Calculated properties

Within HSE06, the (101) face of AgCuInGaTe$_4$ [I$\bar{4}$] (terminated by Te over Ga, from the bulk band edges) is found to have a CBM depth below vacuum of 4.24 eV.

Within r2SCAN, the (0001) face of MgHfZn$_4$ [P6/mmm] (terminated by half a layer of Mg over 2 Zn) is found to have a Mg surface-atom displacement along the outward normal, referenced to the slab center of -0.22 angstrom.

The (0001) surface of Ti4AlC3 [P63/mmc] (ending in Ti over C and, on the other side, ending in Al over Ti) was studied in r2SCAN, where its averaged surface energy E$_{surf}$ equals 2.13 J/m^2 and its mean tensile surface stress averaged over in-plane directions equals 1.3 N/m.

The complex formed by a zinc monovacancy and an indium-for-zinc substitution in wurtzite zinc monoxide was studied in HSE06, where its binding energy (energy cost of separating the pair) for In$_{Zn}$ (q = +1) + V$_{Zn}$ (q = 0) ⇌ (In$_{Zn}$-V$_{Zn}$) (q = +1) equals 0.48 eV, its binding energy (energy cost of separating the pair) for In$_{Zn}$ (q = +1) + V$_{Zn}$ (q = -1) ⇌ (In$_{Zn}$-V$_{Zn}$) (q = 0) equals 0.80 eV and its binding energy (energy cost of separating the pair) for In$_{Zn}$ (q = +1) + V$_{Zn}$ (q = -2) ⇌ (In$_{Zn}$-V$_{Zn}$) (q = -1) equals 1.09 eV.

Within HSE06, Zr on Hf's site next to Zr on Hf's site in HfO2 [Pca21] is found to have a (-/0) acceptor level above the valence band of 5.53 eV and a (-/0) acceptor level below the conduction band of 0.56 eV.

Within r2SCAN, the (10$\bar{1}$) face of Ca$_3$NiAg [P2$_1$/m] (terminated by CaAg over Ca) is found to have a Ca surface-atom displacement along the outward normal, referenced to the slab center of -0.07 angstrom and an Ag surface-atom displacement along the outward normal, referenced to the slab center of -0.18 angstrom.

Within r2SCAN+rVV10 with HSE06 band edges, a lanthanum monovacancy in La$_2$AuScTe$_5$ [Cmc2$_1$] (Wyckoff 4a (0, 0.12, 0.38), at the chemical potential limit that most favors the defect) is found to have an E$_{form}$ at the VBM (q = 0) of 1.01 eV, an E$_{form}$ at the VBM (q = -1) of 1.02 eV, an E$_{form}$ at the VBM (q = -2) of 1.05 eV and an E$_{form}$ at the VBM (q = -3) of 1.12 eV.

Within r2SCAN with HSE06 band edges, a phosphorus-for-sulfur substitution in iridium disulphide [Pnma] (4c site (0.26, 0.25, 0.68), most favorable growth conditions for this defect) is found to have an E$_{form}$ at the VBM (q = 0) of 0.95 eV and an E$_{form}$ at the VBM (q = -1) of 1.00 eV.

Within r2SCAN+rVV10, the (-111) surface of C20H12FeN8Pd [P-1] (ending in H over H (out of CH), half a plane of N, half a plane of C, C, half a plane of N, C (out of CH), CH2 and C, from the bulk band edges) is found to have an E$_{vac}$ − E$_{VBM}$ of 4.98 eV.

Within r2SCAN, cubic BaZrO3 [Pm-3m] is found to have a shortest Zr–O distance of 2.10 angstrom and a shortest Ba–O distance of 2.97 angstrom.

The (100) face of Ba$_2$Cu$_2$O$_5$ [Pna2$_1$] (terminated by O (out of BaO) over Cu, Ba (out of BaO) and O) was studied in r2SCAN, where its surface energy equals 1.08 J/m^2.

A nickel-for-indium substitution in In$_2$AsP [I$\bar{4}$2d] was studied in r2SCAN+rVV10 with HSE06 band edges, where its (-/0) acceptor level above the valence band equals 0.47 eV and its (-/0) acceptor level below the conduction band equals 0.43 eV.